crystal; symmetry; theory; maximum atom-resolved spin moment [μB]
Mn6Rh7Ga16; Fm-3m; PBE; 3.380